Simulation summary

r2SCAN+rVV10 run on K₂TlInTe₄ (I-42m, tetragonal) finished: volume per atom = 34.1 Å³/atom